Computed values

According to DFT (r2SCAN), GeMo2N4 (Amm2) has a magnetization M of 0.00 μB per atom.

According to DFT (r2SCAN), Ba<sub>3</sub>ZrO<sub>5</sub> (P6<sub>3</sub>/mmc) has a mean atomic volume of 18.8 Å³/atom.

At the DFT (r2SCAN) level, Fe2Ni2Ir (C2/m) shows a density ρ of 11.50 g/cm³, an energy relative to competing phases of 56 meV per atom, a crystal binding energy relative to isolated atoms of 5.25 eV atom⁻¹ and an electronic DOS g(E<sub>F</sub>) of 0.61 per eV per atom.

At the r2SCAN+rVV10 level, Mo<sub>3</sub>Te<sub>5</sub> (P-1) shows an electronic DOS g(E<sub>F</sub>) of 0.16 per eV per atom.

At the r2SCAN+rVV10 level, Ag<sub>3</sub>InGeO<sub>5</sub> (P2<sub>1</sub>/m) shows a density ρ of 7.46 g/cm³, an energy relative to competing phases of 21 meV per atom and a crystal binding energy relative to isolated atoms of 4.15 eV atom⁻¹.

According to r2SCAN+rVV10, the (10-1) face of Na<sub>3</sub>VH<sub>6</sub> (P2<sub>1</sub>/c) (remark: perhaps lowered by a distortion) has an E<sub>surf</sub> of 0.46 J/m^2.

According to r2SCAN+rVV10, MgIn<sub>2</sub>As<sub>2</sub> (R-3m) has a magnetization M of 0.00 μB per atom.

According to spin-polarised G0W0@HSE06, VS (vanadium(II) sulfide) (P6<sub>3</sub>/mmc) has a height of the lowest empty d state above the conduction band bottom from one-shot GW on top of HSE06 of 0.00 eV.